Computed values

Pt₃Ba₃Li₃Cs(001) (space group No. 129) by r2SCAN+rVV10 => electron work function 2.08 eV
Al₄Ni₅Sb₂(0001) (space group No. 164), spin polarization neglected by r2SCAN => electron work function 4.47 eV
Ag₂Zr₅H₈(107) (space group No. 139) by PBEsol => electron work function 4.12 eV
Ni₄Tb₃P₄(107) (space group No. 71), spin polarization neglected by r2SCAN => electron work function 3.94 eV
MoKO₃(131) (space group No. 65) by r2SCAN => electron work function 3.50 eV
Zr₂CO(110) (space group No. 123) by r2SCAN => electron work function 2.73 eV
Ir₂AlO₆(130) (space group No. 60) by r2SCAN => electron work function 6.04 eV
La2Pt6Si (space group R-3m), (10-11) surface by LDA => electron work function 4.05 eV